DFT results

formula & symmetry & system & theory & remark & result \\
\hline
Co2PdNi6 & C2/m & neutral Co-on-Pd antisite, 36-atom cell & r²SCAN & - & mean density of states in a window of roughly ±0.4 eV centred on E$_{F}$ 1.013 states/eV per atom; spin polarization near the Fermi level -72.24 %; net spin magnetisation per cell 35.76 μ_B; highest spin magnetic moment among all atomic sites 2.045 μ_B \\
Co2Cu2Al & R-3m & (10-11) surface, 4.4 Å film & r²SCAN & doubtful & γ$_{surf}$ 1.5 J m-2 \\
monoclinic SrSbO$_{2}$Cl(010) slab & P2$_{1}$/m & 6.2 Å thick film & SCAN+rVV10 & doubtful: it includes the strain energy of another functional's geometry & γ$_{surf}$ 0.6 J m-2 \\
CsAcS2 & R-3m & (11-20) surface, 4.4 Å film & r2SCAN+rVV10 & - & theoretical electronic band gap 3.0 eV \\
Ti4In2C & I41/amd & Mo substituting for Ti (13-fold site), 1 in 16 & r²SCAN & - & substitution energy E$_{sub}$ 1.0 eV \\
hexagonal CaHg$_{2}$ & P6/mmm & - & r²SCAN & - & mean atomic volume 25 Å³/atom \\
LaRhPdP$_{2}$ & - & slab model of the (100) surface, thickness ≈ 8 Å, indices referred to the ordered cell & HSE & - & work function 4.1 eV \\
BaNiSi & P4/nmm & (100) surface, 10.0 Å film & GGA-PBEsol & - & work function 2.7 eV \\